P21/c ZrO2 with 12.5% of the cations replaced by Y and 6.25% by W, zero external stress, random alloy modelled by one Zr26Y4W2O64 SQS | r²SCAN (remark: not checked against measurements) | mean optical permittivity: 4.86